{"compound": "InCaI3", "space_group": "Cmcm", "method": "r2SCAN+rVV10", "crystal density [g/cm^3]": 4.57, "formation energy with respect to competing phases [meV per atom]": 14, "cohesive energy of the solid [eV atom⁻¹]": 3.13}